crystal	space group	theory	wavelength (dip in reflectance) [nm]	reflectance (dip in reflectance) [%]
Y2MgIn	P4/mmm, no. 123	r²SCAN	420	50
Ca2AlSi3	Imm2, no. 44	r²SCAN	510	37
MgZr5Ru4	P4/mmm, no. 123	r²SCAN	400	46
LaMg2SnSi	I4mm, no. 107	r²SCAN	480	47
Rb2LiNiCl6	P-3m1	r²SCAN+U+rVV10	410	6
Pd2AuZn6	P-62m	r²SCAN	450	51
Ba2Sr4Sb3F2	I4/mmm, no. 139	r²SCAN+rVV10	420	29
Mg7In4Sn	P-3m1	r²SCAN	530	79
BaPd4Sn2	I4/mcm, no. 140	r²SCAN	430	35
Cs3Ag2HgCl9	P-3m1, no. 164	r²SCAN+rVV10	510	2
MgAu6Zn5	Cmmm, no. 65	r²SCAN	610	69
YRh2Ir3	P6/mmm, no. 191	r²SCAN	400	56
LaScAl6	P-6m2, no. 187	r²SCAN	720	60
Sm2Pd2Pb	P4/mbm	r²SCAN	530	46
Gd2Tl	P63/mmc, no. 194	r²SCAN	430	40
Ta4InSiC2	P-6m2, no. 187	r²SCAN	400	45
LaNi6As4	P-6m2, no. 187	r²SCAN	460	40
SrGa2	P6/mmm	r²SCAN	500	27
Y6Pt5Ag	Immm, no. 71	r²SCAN	400	26
NaTa2Te4	C2/m, no. 12	r²SCAN+rVV10	720	30
ordered Cs0.5Li0.5Te	I-42d, no. 122	r²SCAN+rVV10	650	7
Ba2Mo2N5	C2/m, no. 12	r²SCAN	430	26
C15 PuAl2	-	r²SCAN	510	50
RuIrGa2	Fm-3m	r²SCAN	710	29